DFT results

crystal  system  functional  remark  length of the W–H bond [Å]  shortest W–W bond length [Å]  longest W-W bond distance [Å]  smallest r(W–C) to the adsorbed species [Å]  longest W–C(ads) bond length [Å]
bare W(110) surface  surface W atom (bonded to H and 10 W, and to 2 C of the adsorbate; 0.1 Å above the adsorbate-free surface's top heavy atom) beside reacted SiH2(NEt2)2 (split into C8H21N2Si (on W) and H (on W)), adsorbed at a surface density of 0.67 × 10¹⁴ per cm²  r2SCAN+rVV10  other products may be lower  2.06  2.71  3.19  2.48  2.58